At the LC-ωPBE-D3(BJ)/SMD//B3LYP-D4 level, the aqueous cleavage of the Ti-N bond of TiF3-NHTi(OH)3 (a cluster model of the oxidised surface of a nitride of Ti) by HO2⁻ (keeping its O-O bond) (3 further explicit waters, etchant at 1 mol/L, a path on which the metal first binds the new group) (remark: this method missed its lab check; includes the metal's uptake of water; the metal may hold too few waters; forms with a further bridge, which can be much lower, were left out) shows a relative Gibbs energy of the pre-reactive complex (25 °C, separated reactants as zero) of -135.7 kJ mol⁻¹, an activation free energy from the separated reactants to the first transition state (Ti–O bond formation) at 25 °C of -106.5 kJ mol⁻¹, a relative Gibbs energy of intermediate 1 (bond intact, new group other than H2O on the metal center, 25 °C, separated reactants = 0) of -122.8 kJ mol⁻¹, a G_rel of the 2nd TS (H transfer, 25 °C, reference: reactants at infinite separation) of -110.1 kJ mol⁻¹, a Gibbs energy of the 2nd intermediate with respect to the infinitely separated reactants at 25 °C (bond retained, new group other than water coordinated to the metal) of -136.7 kJ mol⁻¹ and a TS3 Gibbs energy vs. free reactants (2 H transfers, 25 °C) of -141.8 kJ mol⁻¹.

According to r2SCAN ΔSCF, an N atom (bonded to 1 H at 1.04 Å and 3 Ti at 2.14 to 2.16 Å; bonded to the added H; 4.2 Å into the electrode from the electrode's other outer plane) at interstitial H (3.6 Å into the electrode from the electrode's outer plane) in a stack of TiN(001)/amorphous Al2O3/TiN(001) (remark: atoms' shifts narrowly missed their lab check; one small model of the interface; the stack has a lower, rebuilt form) has a Fermi-level-referenced N 1s binding energy (calibrated with one measured line) of 397.98 eV and a N 1s core-level shift relative to the mean binding energy inside the defect-free electrode of 0.85 eV.

According to HSE06 hybrid DFT, a Be substitutional on Al next to a Zn substitutional on Al in AlN (charge -1, spin 1/2, about Cs symmetry, nucleus: N with 3 Al at 1.85 to 1.88 Å and 1 Zn at 1.98 Å, 3.36 Å from the atom with the most spin, mean of 2 alike) has a ¹⁴N isotropic hyperfine coupling constant of 1.91 MHz, an axial part b of the ¹⁴N hyperfine interaction (A∥ = a_iso + 2b) of 2.15 MHz, a ¹⁴N NQCC of 0.85 MHz, an electric field gradient asymmetry parameter of 0.43, a local spin population from Voronoi analysis of 0.038 electrons and a spin-up minus spin-down s occupation in the atom's PAW sphere of 0.001 electrons.

At the LAK on r2SCAN geometries level, In2O3 in the Ia-3 structure with 1.04% substitution of O by S (4.8×10²⁰ cm⁻³) (regularly spaced neutral dopants, constrained to the pristine r2SCAN cell, no SO coupling) (remark: not checked against measurements) shows an energy shift of the top of the valence band on doping, with the cores of the host atoms lined up of -0.007 eV, a spectral weight PKm(k) of the valence band edge state of 95 %, a VBM weight on S of 2.1 %, a doping-induced conduction band edge shift (aligned at the host cores) of 0.046 eV, an unfolded spectral weight of the conduction band minimum of 99 % and a CBM weight on S of 0.6 %.